First-principles data

Within r2SCAN, rhombohedral Co4Ga3Sn in R-3m, #166 (remark: metallic, and in good metals electrons carry most of the heat) is found to have a bulk over shear modulus of 2.23, a longitudinal sound speed of 5.33 km/s, a transverse sound speed of 2.82 km/s, a mean sound speed of 3.15 km/s, a Debye temperature of 404 K and a minimum lattice thermal conductivity of 1.1 W/(m K). Within r2SCAN+U shifted to the HSE06 gap, BaCo2V2O8 in R-3 is found to have a refractive index at long wavelengths of 2.11, an electronic permittivity of 4.44, a refractive index at 589 nm of 2.18, a birefringence at long wavelengths of 0.011, a birefringence at 589 nm of 0.001 and a Abbe number of 20. Within r2SCAN, Gd2Ge2O7 in C2/m is found to have a largest spin moment within a sphere of 6.86 μB. Within HSE06, monoclinic K2ClF6 in C2/m, #12 is found to have a computed least direct gap of 1.92 eV. Within r2SCAN, monoclinic Na2MgZrS4 in P2/m, #10 is found to have an energy of formation of -1.70 eV/atom. orthorhombic Tl2SnO3 in Pnma, #62 was studied in r2SCAN, where its bulk modulus equals 45 GPa. rhombohedral La2ZrFe9 in R-3m, #166 was studied in r2SCAN, where its log moment slope with log volume equals 0.76 and its hydrostatic bulk modulus equals 105 GPa. Within r2SCAN, monoclinic Sr2MgF6 in P21/c, #14 is found to have a gap slope with pressure of 148 meV/GPa, a computed gap slope with log volume of -5.98 eV, a computed least direct gap slope with log volume of -6.17 eV and a hydrostatic bulk modulus of 40.3 GPa. MnSnTeO6 in P321 was studied in r2SCAN+U, where its effective density of valence states at 300 K equals 3.1e+20 per cm³, its distance to the next valence band of its spin equals 0.03 eV and its distance to the valence top of the other spin equals 0.21 eV. Within r2SCAN, orthorhombic Ag3Zn in Pmmn, #59 is found to have a states at the Fermi level per eV per atom of its element (Ag 4d) of 0.035 and a states at the Fermi level per eV per atom of its element (Zn 3d) of 0.004. MnGa2AsO8 in Cmmm was studied in r2SCAN+U, where its net moment equals 0.19 μB/atom. Within r2SCAN, orthorhombic PrPdGa in Pnma, #62 is found to have a unscreened plasma energy of free electrons of 3.18 eV, a least unscreened plasma energy over polarisations of 2.80 eV, a lowest plasmon of 12.79 eV, a plasmonic quality −ε1/ε2 at 633 nm of 0.36, a sunlight absorbed by an opaque piece of 39 % and a daylight through a 10 nm film of 34 %.